Calculated properties

When B1 carborundum is calculated with RPBE, the calculated bandgap is 0.00 eV. When SiC (3C) is measured, the band gap is 2.3 eV (indirect; same value listed for 0 K and room temperature).